Calculated properties

Compound & Space group & System & Functional & Remark & Result & lab value \\
\hline
ZrO2 & P42/nmc & -3.6% biaxial strain in the (001) plane & PBE & - & softest optical mode frequency at q = 0 (negative if unstable) 127.5 cm⁻¹ & - \\
In$_2$AlSbAs$_2$ & #156 & - & PET-OMat-S+D3(BJ) (machine-learned potential) & without LO-TO splitting & highest Γ-point phonon frequency 343 cm⁻¹ & - \\
ordered Mg$_{0.8}$Zn$_{0.2}$S & #87 & - & MACE-MPA-0 (machine-learned potential) & - & average volume per atom 18 Å³ per atom & - \\
hexagonal InGaO3 & P63/mmc & - & GW (G0W0@PBE) & - & calculated energy band gap 3.2 eV & InGaO3 (β-Ga2O3 type, C2/m): band gap 3.3 eV (approximate) \\
Sr2AlBiO6 & P4/mmm & - & MACE-MPA-0 (machine-learned potential) & - & softest optical mode frequency at q = 0 (negative if unstable) -78.59 cm⁻¹ & - \\
ordered MgS$_{0.375}$Se$_{0.375}$Te$_{0.25}$ & #156 & - & HSE06@PBE & - & calculated minimum direct band gap 2.278 eV & - \\
cubic perovskite SrNbO3 & Pm-3m & -1.2% biaxial strain in the (001) plane & PET-OMat-S (machine-learned potential) & - & strain energy per atom 4.617 meV per atom; mean in-plane stress (negative in compression) -4.601 GPa & - \\
ZrGeS3Se & P3m1 & - & r²SCAN & - & density of states N(E) averaged over approximately E$_F$ ± 0.2 eV 0.069 states/eV per atom & - \\
ordered ZrGe$_{0.5}$Si$_{0.5}$O$_4$ & #160 & - & PBE & - & a-axis length 5.949 angstrom; c-axis lattice parameter 29.25 angstrom; mass density 2.284 g/cm3; mean nearest-neighbour (NN) spacing 1.735 angstrom; smallest first-neighbour distance of silicon 1.637 angstrom; distance from Si to its farthest first-shell neighbor 1.644 angstrom & - \\
14H-SiC & - & +1.6% strain applied along the [1$\bar{1}$00] axis & GFN1-xTB (tight binding) & - & m$_e$* 0.62 m_e & unstrained SiC (alpha, wurtzite, P63mc): electron mass 0.6 m_e (300 K) \\
Cs2Ag2SiGeO6 & C2 & - & PBE & - & m$_e$* 0.42 m_e & - \\
W3Ru2Al3 & Pmm2 & - & PBE & - & average volume per atom 15 Å³ per atom & - \\
ordered Zr$_{0.5}$Ti$_{0.5}$Te$_2$ & #164 & - & LDA (VWN) & - & density of states N(E) averaged over approximately E$_F$ ± 0.2 eV 0.420 states/eV per atom & - \\
W$_3$VO$_8$ & #12 & - & SCAN & doubtful: it includes the strain energy of another functional's geometry & formation energy from the elements -2.1 eV per atom & - \\
mu-phase Ta$_7$Fe$_6$ & - & (0001)-plane biaxial strain: +0.8% & PBEsol & - & strain along the (0001) plane normal -0.839 % & - \\
CrSBr & - & sheet, -1.2% uniaxial strain in its plane, at right angles to a shortest lattice vector & MS2 & - & calculated energy band gap 1.6 eV & - \\